At the PBEsol level, the hafnium zirconium niobium nitride HfZr3Nb2N6 (P-6m2, #187) shows a ΔHf of -1.67 eV per atom.

According to PBEsol, Ag2CdSiS2Te2 (Fmm2, #42) has a ΔHf of -0.25 eV per atom.

According to r²SCAN, the calcium zinc telluride CaZnTe2 (P-31m, #162) has a ΔHf of -0.96 eV per atom.

According to PBEsol, the Cu-Co-Pt-Ni compound Cu2Co2PtNi (P4/mmm, #123) has a ΔHf of 0.08 eV per atom.

According to r²SCAN, IrPSe (P213, #198) has a ΔHf of -0.74 eV per atom.

According to PET-OMat-S (machine-learned potential), the Sc-Pb compound Sc3Pb (Pm-3m, #221) has a ΔHf of -0.27 eV per atom.

According to SCAN, VGeSb (I4mm, #107) has a ΔHf of -0.03 eV per atom.

According to r²SCAN, the In-Sn compound In7Sn3 (C2/m, #12) has a ΔHf of 0.07 eV per atom.

At the rev-vdW-DF2 level, La2TaNbSe8 (C2) (remark: doubtful: it includes the strain energy of another functional's geometry) shows a ΔHf of -1.18 eV per atom.

At the MS-PBEl level, the Zr-Cd compound Zr2Cd3 (P4/nmm, #129) (remark: doubtful: it includes the strain energy of another functional's geometry) shows a ΔHf of -0.16 eV per atom.

According to r²SCAN, Nb4B2SnSe (P-6m2, #187) has a ΔHf of -0.67 eV per atom.

According to r²SCAN, GaBNP (Pmc21, #26) has a ΔHf of -0.37 eV per atom.